formula & symmetry & case & theory & result \\
\hline
SrGe₄ & P3̄m1 & - & r²SCAN+rVV10 & G 42 GPa; E 102 GPa \\
ZrMn₂Fe₆ & I4₁/amd & - & r²SCAN & G 56 GPa; E 137 GPa \\
B2 VRu & - & spin polarization neglected & r²SCAN & G 86.2 GPa; E 234 GPa \\
Ni₅PdO₈ & Pmmm & - & r²SCAN & G 77 GPa; E 199 GPa \\
SrLaGe₃ & I4̄2d & - & r²SCAN & G 30 GPa; E 76 GPa \\
VMn₂ & P3̄m1 & - & r²SCAN & G 55 GPa; E 139 GPa \\
layered perovskite Sr2MoO4 & I4/mmm & - & r²SCAN & G 76 GPa; E 193 GPa \\
Th₂OsH₃O₂ & Immm & - & r²SCAN+rVV10 & G 50 GPa; E 135 GPa \\
PbZr₂O₂ & I4/mmm & - & r²SCAN & G 40.5 GPa \\
Rb₂Se₂O₇ & P1 & - & r²SCAN & G 8 GPa; E 21 GPa \\
La4Co3IO14 & P1 & - & r²SCAN+U & G 63 GPa; E 162 GPa \\
CoAl₂ & P2₁/c & - & r²SCAN & G 66 GPa; E 173 GPa \\
Ti₁₂Mn₁₂N₅ & F4̄3m & - & r²SCAN & G 108 GPa; E 246 GPa \\
GaAlP2 & P-4m2 & - & r²SCAN & G 54 GPa; E 136 GPa \\
Fe₄CoNiPd₂Al₈ & I4/mmm & - & r²SCAN+rVV10 & G 94 GPa; E 234 GPa \\
YHfPt6 & R-3m & - & r²SCAN & G 83 GPa; E 220 GPa \\
Ta₄V₁₂Cr₃MnB₁₆ & I4/m & - & r²SCAN & G 220.3 GPa; E 513 GPa \\
Hf₂Zr₂Mo₃Mn₅ & R3̄m & - & r²SCAN & G 75 GPa; E 187 GPa \\
NdMn₂SnSi & I4mm & - & r²SCAN & G 48 GPa; E 118 GPa \\
Na₂Ni₃Cl₈ & R3̄m & - & r²SCAN+U & G 15 GPa; E 40 GPa \\
NaLiHgO₂ & P4/nmm & - & r²SCAN & G 19 GPa; E 51 GPa \\
Hf₂Ti₃Co₈Sn₃ & Pm3̄m & - & r²SCAN & G 91 GPa; E 230 GPa \\
Co₂ZnSi & Fm3̄m & - & r²SCAN & G 100 GPa; E 260 GPa \\
MnCoGa₆ & Cmmm & - & r²SCAN & G 64 GPa; E 156 GPa \\